DFT results

With r2SCAN, we obtain for an O atom (bonded to 3 Ga; 2.98 Å from the defect) at interstitial H (charge +1; as a hydroxyl; nearest metals Ga at 2.5 Å, In at 2.6 Å, Ga at 2.6 Å, Ga at 2.7 Å and In at 2.8 Å) in amorphous In-Ga-O with In:Ga = 1:1 (remark: not checked against measurements; a learned potential made the glass; includes a lasting rearrangement of the glass; without the cell's charged background, about 0.2 eV higher per unit of positive charge; with the core hole its sign may differ) an initial-state O 1s binding-energy shift (relative to its element's mean in the defect-free film) of 0.12 eV and an initial-state O 1s binding-energy shift (relative to the same atom without the defect) of 0.01 eV.
Calculations on an O atom (bonded to 1 In, 1 Ga and 1 Zn; 3.29 Å from the defect) at an O vacancy (charge 0; the missing O was bonded to 1 In, 1 Ga and 1 Zn; nearest metals Ga at 1.6 Å, Zn at 1.6 Å, In at 1.9 Å, Ga at 3.5 Å and Ga at 3.6 Å) in melt-quenched amorphous InGaZnO₄ (quench rate 3 K/ps) with r2SCAN (remark: not checked against measurements; a learned potential made the glass; with the core hole its sign may differ) yield an initial-state O 1s binding-energy shift (relative to its element's mean in the defect-free film) of -0.29 eV and an initial-state O 1s binding-energy shift (relative to the same atom without the defect) of 0.10 eV.
With r2SCAN, we obtain for an O atom (bonded to 1 Ga and 2 Zn; to 4 Zn without the defect; 2.45 Å from the defect) at interstitial H (charge -1; as a hydroxyl; nearest metals Ga at 2.4 Å, Ga at 2.5 Å, Zn at 2.8 Å, Ga at 2.8 Å and Zn at 3.3 Å) in amorphous Ga-Zn-O with Ga:Zn = 1:2 (remark: not checked against measurements; a learned potential made the glass; it may ionize in a larger cell; metals trap two of the electrons, and in HSE06 such forms are almost never as stable as charge +1; includes a lasting rearrangement of the glass; without the cell's charged background, about 0.2 eV higher per unit of positive charge; with the core hole its sign may differ) an initial-state O 1s binding-energy shift (relative to its element's mean in the defect-free film) of -0.83 eV and an initial-state O 1s binding-energy shift (relative to the same atom without the defect) of -0.68 eV.
With r2SCAN, we obtain for an O atom (bonded to 3 Zn; 2.85 Å from the defect) at an O vacancy holding one H (charge +1; as H on metal; the missing O was bonded to 2 In and 2 Zn; nearest metals Zn at 1.8 Å, In at 2.0 Å, In at 2.5 Å, Zn at 2.7 Å and In at 3.5 Å) in amorphous oxide with a metal composition of In:Ga:Zn = 2:1:3 (remark: not checked against measurements; a learned potential made the glass; without the cell's charged background, about 0.2 eV higher per unit of positive charge; with the core hole its sign may differ) an initial-state O 1s binding-energy shift (relative to its element's mean in the defect-free film) of -0.32 eV and an initial-state O 1s binding-energy shift (relative to the same atom without the defect) of 0.34 eV.
With r2SCAN, we obtain for an O atom (bonded to 2 In, 1 Ga and 1 Zn; 3.29 Å from the defect) at interstitial H (charge -1; as a hydroxyl; nearest metals Ga at 2.4 Å, Ga at 2.5 Å, Ga at 2.6 Å, Ga at 3.0 Å and In at 3.1 Å) in amorphous oxide with a metal composition of In:Ga:Zn = 1:4:1 (remark: not checked against measurements; a learned potential made the glass; metals trap two of the electrons, and in HSE06 such forms are almost never as stable as charge +1; without the cell's charged background, about 0.2 eV higher per unit of positive charge; with the core hole its sign may differ) an initial-state O 1s binding-energy shift (relative to its element's mean in the defect-free film) of 0.49 eV and an initial-state O 1s binding-energy shift (relative to the same atom without the defect) of 0.19 eV.
With r2SCAN, we obtain for an O atom (bonded to 1 In and 3 Zn; 3.35 Å from the defect) at interstitial H (charge -1; as a hydroxyl; nearest metals Zn at 2.4 Å, Zn at 2.4 Å, Zn at 2.7 Å, Zn at 2.8 Å and Zn at 2.9 Å) in amorphous In-Zn-O with In:Zn = 1:3 (remark: not checked against measurements; a learned potential made the glass; it may ionize in a larger cell; metals trap two of the electrons, and in HSE06 such forms are almost never as stable as charge +1; includes a lasting rearrangement of the glass; without the cell's charged background, about 0.2 eV higher per unit of positive charge; with the core hole its sign may differ) an initial-state O 1s binding-energy shift (relative to its element's mean in the defect-free film) of 0.24 eV and an initial-state O 1s binding-energy shift (relative to the same atom without the defect) of 0.03 eV.
Calculations on an O atom (bonded to 3 In and 1 Ga; 3.51 Å from the defect) at interstitial H (charge +1; as a hydroxyl; nearest metals In at 2.5 Å, In at 2.5 Å, In at 2.6 Å, In at 2.9 Å and Ga at 3.0 Å) in amorphous In-Ga oxide (In:Ga = 2:1) with r2SCAN (remark: not checked against measurements; a learned potential made the glass; without the cell's charged background, about 0.2 eV higher per unit of positive charge; with the core hole its sign may differ) yield an initial-state O 1s binding-energy shift (relative to its element's mean in the defect-free film) of 0.27 eV and an initial-state O 1s binding-energy shift (relative to the same atom without the defect) of 0.00 eV.
Calculations on an O atom (bonded to 1 In and 2 Ga; 2.38 Å from the defect) at interstitial H (charge -1; as H on metal; nearest metals In at 1.8 Å, Ga at 2.3 Å, Ga at 2.5 Å, In at 3.0 Å and In at 3.1 Å) in amorphous In-Ga oxide (In:Ga = 1:2) with r2SCAN (remark: not checked against measurements; a learned potential made the glass; usually not the lowest form at this charge; without the cell's charged background, about 0.2 eV higher per unit of positive charge; with the core hole its sign may differ) yield an initial-state O 1s binding-energy shift (relative to its element's mean in the defect-free film) of -0.09 eV and an initial-state O 1s binding-energy shift (relative to the same atom without the defect) of -0.24 eV.